formula  case  method  remark  electronic free energy relative to AbBcA BaCcB stacking with 3×10¹³ holes per cm² [meV per unit cell]  electronic free energy relative to AbBcA BaCcB stacking with 1×10¹³ holes per cm² [meV per unit cell]  electronic free energy relative to AbBcA BaCcB stacking with 0.3×10¹³ holes per cm² [meV per unit cell]  electronic free energy relative to AbBcA BaCcB stacking with no carriers [meV per unit cell]  electronic free energy relative to AbBcA BaCcB stacking with 0.3×10¹³ electrons per cm² [meV per unit cell]  electronic free energy relative to AbBcA BaCcB stacking with 1×10¹³ electrons per cm² [meV per unit cell]
bilayer of α-In2Se3 (fourfold side up) on α-In2Se3 (fourfold side down) midway between AbBcA BaCcB and AbBcA CbAaC stacking  stacking written from the bottom layer up, anion sites capitalized, field-effect doping with two symmetric gates, 300 K electronic temperature, no relaxation upon doping  rev-vdW-DF2  not checked against measurements  24.05  24.10  24.04  24.01  24.03  24.00